When the band of the C-H stretch of CH3 bonded to N (the highest in wavenumber of 4 such; one mode per cell) at the reacting site after the step Hf(NMe2)4 → Hf(NMe2)3* + NMe2* on Ru(0001), with a quarter layer of O in hcp hollows (2×2) (1.0 nm² cell) is calculated with DFT (PBEsol) (remark: not checked against measurements; the product may have lower forms), the infrared intensity I_⊥ (per cell, field perpendicular to the surface plane) is 0.2 km/mol.
When the band of the antisymmetric B-H stretch of BH2 bonded to Si and Sn (one mode per cell) at the reacting site after the step BH3(g) → BH2* + H* (at the two atoms of one dimer (bare Si and bare Sn)) on (2×1) reconstruction of clean Si(001) (simulation cell of 2.4 nm²) is calculated with r2SCAN+rVV10 (remark: not checked against measurements; the product may have lower forms), the infrared intensity I_⊥ (per cell, field perpendicular to the surface plane) is 0.0 km/mol.
We ran rev-vdW-DF2 on the band of the O-H stretch of weakly hydrogen-bonded OH bonded to Si (the lower in wavenumber of 2 such; 4 modes per cell) on α-cristobalite SiO2(101) with 4.9 single silanols per nm² (1.6 nm² cell) (remark: not checked against measurements) and found that its infrared intensity I_⊥ (per cell, field perpendicular to the surface plane) is 68 km/mol.
When the band of the antisymmetric deformation of CH3 bonded to C (2 modes per cell) at the reacting site after the step EtSH → SEt* + H* (EtSH dissociates at a bond to H) on bare Co(0001) (0.8 nm² cell) is calculated with r2SCAN+rVV10 (remark: not checked against measurements; the product may have lower forms), the infrared intensity I_⊥ (per cell, field perpendicular to the surface plane) is 3.3 km/mol.
When the band of the symmetric C-H stretch of CH3 bonded to Si (3 modes per cell) at the reacting site after the step N-H* + SiMe3(NMe2) → N-SiMe3* + HNMe2 on AlN(10-10), with one NH2 on each top Al and one H on each top N (0.9 nm² cell) is calculated with r2SCAN+rVV10 (remark: not checked against measurements; the product may have lower forms), the infrared intensity I_⊥ (per cell, field perpendicular to the surface plane) is 3.4 km/mol.
When the band of the C-H stretch of CH2 bonded to C and three Mo (the higher in wavenumber of 2 such; one mode per cell) at the reacting site after the step Et* → CH2=CH2* + H* (earlier: Et is adsorbed alone) on bare Mo(110) (1.1 nm² cell) is calculated with rev-vdW-DF2 (remark: not checked against measurements; the product may have lower forms), the infrared intensity I_⊥ (per cell, field perpendicular to the surface plane) is 0.0 km/mol.
When the band of the O-H stretch of hydrogen-bonded OH bonded to two Al (2 modes per cell) at the reacting site before the step O-H* + (O)2MoF4* → (O)3MoF3* + HF (earlier: MoF6 binds at O-H and loses F as HF, then the grafted group loses F as HF to another O-H) on OH-terminated α-Al2O3(0001) with 15.3 bridging OH nm⁻² (simulation cell of 1.4 nm²) is calculated with r2SCAN+rVV10 (remark: not checked against measurements), the infrared intensity I_⊥ (per cell, field perpendicular to the surface plane) is 50 km/mol.
When the band of the Al-C stretch of CH3 bonded to Al (mixed with the skeletal bend at Al bonded to two C and two O; rock of CH3 bonded to Al; one mode per cell) at the reacting site after the step O-H* + AlMe3 → O-AlMe2* + CH4 on hydroxylated monoclinic HfO2(-111), with 2.3 terminal OH and 2.3 bridging OH per nm² (1.3 nm² cell) is calculated with r2SCAN+rVV10 (remark: not checked against measurements; the product may have lower forms), the infrared intensity I_⊥ (per cell, field perpendicular to the surface plane) is 1.7 km/mol.
We ran rev-vdW-DF2 on the band of the antisymmetric Si-N stretch of N bonded to Hf and two Si (one mode per cell) at the reacting site after the step N-H* + HfI4 → N-HfI3* + HI on β-Si3N4(0001) covered with NH2 (6.0 nm⁻²) and NH (6.0 nm⁻²) (simulation cell of 1.5 nm²) (remark: not checked against measurements; the product may have lower forms) and found that its infrared intensity I_⊥ (per cell, field perpendicular to the surface plane) is 47 km/mol.
We ran rev-vdW-DF2 on the band of the S-C stretch of CH2 bonded to C and S (one mode per cell) at the reacting site after the step EtSH → SEt* + H* (EtSH dissociates at a bond to H) on bare copper (111) substrate (simulation cell of 0.9 nm²) (remark: not checked against measurements; the product may have lower forms) and found that its infrared intensity I_⊥ (per cell, field perpendicular to the surface plane) is 0.5 km/mol.
We ran rev-vdW-DF2 on the band of the C-H stretch of CH3 bonded to N (the 2nd highest in wavenumber of 3 such; one mode per cell) at the reacting site after the step SiMe3(NMe2) → SiMe3* + NMe2* on bare hexagonal La2O3(0001) (1.2 nm² cell) (remark: not checked against measurements; the product may have lower forms) and found that its infrared intensity I_⊥ (per cell, field perpendicular to the surface plane) is 0.7 km/mol.
When the band of the S-H stretch of weakly hydrogen-bonded SH2 bonded to Zn (one mode per cell) at the reacting site after the step S-H* + HfCl4 → S-HfCl3* + HCl on one-third dissociated H2S monolayer on zinc-blende ZnS(110) (one molecule per surface Zn, fragments SH and H) (simulation cell of 1.2 nm²) is calculated with r2SCAN+rVV10 (remark: not checked against measurements; the product may have lower forms), the infrared intensity I_⊥ (per cell, field perpendicular to the surface plane) is 1.1 km/mol.
When the band of the symmetric Si-Cl stretch of Cl bonded to Si (mixed with the Si-Si stretch of Si bonded to three Cl and Si; the highest in wavenumber of 3 such; one mode per cell) at the reacting site after the step O-H* + Si2Cl6 → O-Si(SiCl3)Cl2* + HCl (SiCl3 = trichlorosilyl) on amorphous InGaZnO4 surface carrying 6.9 × 10¹⁴ OH/cm² (simulation cell of 1.2 nm²) is calculated with r2SCAN+rVV10 (remark: not checked against measurements; one small patch, and a learned potential made the glass; the product may have lower forms), the infrared intensity I_⊥ (per cell, field perpendicular to the surface plane) is 8.5 km/mol.
When the band of the umbrella of CH3 bonded to Si (3 modes per cell) at the reacting site before the step Cl* + SiMe3* → SiMe3Cl (earlier: SiMe3Cl dissociates at its bond to Cl) on bare iridium (111) substrate (simulation cell of 1.0 nm²) is calculated with rev-vdW-DF2 (remark: not checked against measurements), the infrared intensity I_⊥ (per cell, field perpendicular to the surface plane) is 2.6 km/mol.
We ran r2SCAN+rVV10 on the band of the rock of CH3 bonded to two Rh (the higher in wavenumber of 2 such; one mode per cell) at the reacting site before the step Me* + H* → CH4 (earlier: CH4 dissociates at a bond to H) on bare rhodium (111) substrate (simulation cell of 1.0 nm²) (remark: not checked against measurements) and found that its infrared intensity I_⊥ (per cell, field perpendicular to the surface plane) is 0.5 km/mol.
We ran r2SCAN+rVV10 on the band of the symmetric C-H stretch of CH3 bonded to Si (2 modes per cell) at the reacting site after the step SiMe3* → SiMe2* + Me* (earlier: SiMe3(NMe2) dissociates at its bond to NMe2) on bare Al(111) (1.1 nm² cell) (remark: not checked against measurements; the product may have lower forms) and found that its infrared intensity I_⊥ (per cell, field perpendicular to the surface plane) is 21 km/mol.
We ran r2SCAN+rVV10 on the band of the antisymmetric N-H stretch of weakly hydrogen-bonded NH2 bonded to Ga and Hf (one mode per cell) at the reacting site after the step N-H* + HfCl4 → N-HfCl3* + HCl on GaN(10-10), with one NH2 on each top Ga and one H on each top N (1.0 nm² cell) (remark: not checked against measurements; the product may have lower forms) and found that its infrared intensity I_⊥ (per cell, field perpendicular to the surface plane) is 0.5 km/mol.
When the band of the antisymmetric Si-C stretch of CH3 bonded to Si (mixed with the rock of CH3 bonded to Si; N-Si stretch of Si bonded to three C and N; the higher in wavenumber of 2 such; one mode per cell) at the reacting site after the step SiMe3Cl → SiMe3* + Cl* on TiN(100) (bare) (simulation cell of 1.2 nm²) is calculated with r2SCAN+rVV10 (remark: not checked against measurements; the product may have lower forms), the infrared intensity I_⊥ (per cell, field perpendicular to the surface plane) is 6.0 km/mol.
We ran DFT (PBEsol) on the band of the bend of SiH bonded to three C (6 modes per cell) beside the reacting site before the step SiH4(g) → SiH3* + H* (at two bonded surface atoms (bare Si and bare C)) on (11-20)-oriented 4H-SiC with hydrogen surface termination outside the reaction site (simulation cell of 1.1 nm²) (remark: not checked against measurements; less sure, as it couples to atoms that were held) and found that its infrared intensity I_⊥ (per cell, field perpendicular to the surface plane) is 13 km/mol.